Compound; Symmetry; System; Method; Remark; Typical Ru–Ru nearest-neighbor distance [angstrom]; Typical separation of Ru from its nearest Al neighbour [angstrom]; Typical Al–Al nearest-neighbor distance [angstrom]
tetragonal Ru2Al3; No. 139; antisite mixing between the sublattices, long-range order parameter 0.90, where 1 is ordered and 0 random, begun with parallel moments; DFT (PBEsol); relaxed without spin; 3.01; 2.50; 2.69